Calculated properties

When the potassium chromium tin chloride KCrSn2Cl8 (P-1, triclinic) is calculated with r2SCAN+U+rVV10, the magnetic moment is 0.2 μB per atom. When Mn2GaCrO6 (P1) is calculated with r2SCAN+U, the magnetic moment is 0.0 μB per atom. We ran r²SCAN on the Sc-Fe-Au compound Sc5Fe2Au (I4/mcm, tetragonal) and found that its magnetic moment is 0.2 μB per atom. When the barium indium iridium oxide Ba4InIrO8 (Cmmm, orthorhombic) is calculated with r²SCAN, the magnetic moment is 0.0 μB per atom.